{"formula": "NbMo3", "sg": "Fm-3m", "xc": "rev-vdW-DF2", "volume [Å³/atom]": 16.1}
{"formula": "Ti4CuInC2", "sg": "P-6m2", "xc": "PBEsol", "volume [Å³/atom]": 13.6}